Simulation summary

Q: What does PET-OMat, Reuss's bound at 300 K, on a structure that the potential relaxed and DFT didn't give for CuLaSi (space group P63/mmc, No. 194)?
A: The bulk modulus in the Reuss approximation at 300 K computed with a machine-learned force field is 83.1 GPa.

Q: What does r2SCAN+rVV10 give for PdAs (space group P63/mmc, No. 194)?
A: The atomic volume is 17.2 Å3/atom.